DFT results

compound	space group	method	mean linear thermal expansion coefficient at 300 K from r2SCAN [ppm/K]	mean linear CTE (300–1000 K, r2SCAN) [ppm/K]	mode-averaged Grüneisen parameter at 300 K calculated with the r²SCAN functional	constant-volume thermal pressure coefficient at 300 K from the r2SCAN functional [MPa/K]
BeGa2O4	R-3, no. 148	r2SCAN, quasi-harmonic to first order	1.5	3.4	0.28	0.69
YRhB2O6	C2/c, no. 15	r2SCAN, quasi-harmonic to first order	5.9	7.9	1.37	3.75